Task: estimate the SevenNet-l3i5 (machine-learned potential) result for hexagonal MnAl2Si (#194).
Answer: formation energy per atom -0.37 eV per atom